DFT results

compound  space group  theory  result
CdHfO3  Pnma  an optimally tuned hybrid (PBE-based, with a spin-orbit correction)  computed difference between the minimum direct gap and the fundamental gap with the optimally tuned hybrid functional 0.00 eV
orthorhombic beryllium silicon nitride  -  an optimally tuned hybrid (PBE-based)  computed difference between the minimum direct gap and the fundamental gap with the optimally tuned hybrid functional 0.17 eV; short-range HFX fraction αSR (tuned) 29.8 %; quadratic spread of the Wannier function used to tune the functional 1.21 Å²
InTe (indium monotelluride)  No. 187  an optimally tuned hybrid (PBE-based, with a spin-orbit correction)  computed difference between the minimum direct gap and the fundamental gap with the optimally tuned hybrid functional 0.00 eV
BaCu2SnS4 (copper barium tin sulfide)  No. 20  an optimally tuned hybrid (PBE-based, with a spin-orbit correction)  computed difference between the minimum direct gap and the fundamental gap with the optimally tuned hybrid functional 0.09 eV
HgZn4Te5  R3m  an optimally tuned hybrid (PBE-based, with a spin-orbit correction)  computed difference between the minimum direct gap and the fundamental gap with the optimally tuned hybrid functional 0.00 eV
AgNaCl2  No. 166  an optimally tuned hybrid (PBE-based, with a spin-orbit correction)  computed difference between the minimum direct gap and the fundamental gap with the optimally tuned hybrid functional 0.13 eV
AgYF4  No. 143  an optimally tuned hybrid (PBE-based, with a spin-orbit correction)  computed difference between the minimum direct gap and the fundamental gap with the optimally tuned hybrid functional 0.03 eV
K6PdPtH2S4O12Cl4  No. 1  an optimally tuned hybrid (PBE-based, with a spin-orbit correction)  computed difference between the minimum direct gap and the fundamental gap with the optimally tuned hybrid functional 0.02 eV
MoSeS  P3m1  an optimally tuned hybrid (PBE-based, with a spin-orbit correction)  computed difference between the minimum direct gap and the fundamental gap with the optimally tuned hybrid functional 0.51 eV
BaCuSF (barium copper sulfur fluoride)  No. 129  an optimally tuned hybrid (PBE-based, with a spin-orbit correction)  computed difference between the minimum direct gap and the fundamental gap with the optimally tuned hybrid functional 0.00 eV
Sr2B5O9(OH)·H2O  No. 1  an optimally tuned hybrid (PBE-based, with a spin-orbit correction)  computed difference between the minimum direct gap and the fundamental gap with the optimally tuned hybrid functional 0.05 eV
LiBC (lithium borocarbide)  No. 194  an optimally tuned hybrid (PBE-based)  computed difference between the minimum direct gap and the fundamental gap with the optimally tuned hybrid functional 0.31 eV; short-range HFX fraction αSR (tuned) 16.7 %; quadratic spread of the Wannier function used to tune the functional 3.27 Å²
Cs7GeAs7S15  No. 1  an optimally tuned hybrid (PBE-based, with a spin-orbit correction)  computed difference between the minimum direct gap and the fundamental gap with the optimally tuned hybrid functional 0.04 eV
Ag2BaGeS4  No. 121  an optimally tuned hybrid (PBE-based, with a spin-orbit correction)  computed difference between the minimum direct gap and the fundamental gap with the optimally tuned hybrid functional 0.44 eV
HfMgLi2O4  No. 13  an optimally tuned hybrid (PBE-based, with a spin-orbit correction)  computed difference between the minimum direct gap and the fundamental gap with the optimally tuned hybrid functional 0.11 eV
cassiterite (stannic oxide)  -  an optimally tuned hybrid (PBE-based, with a spin-orbit correction)  computed difference between the minimum direct gap and the fundamental gap with the optimally tuned hybrid functional 0.00 eV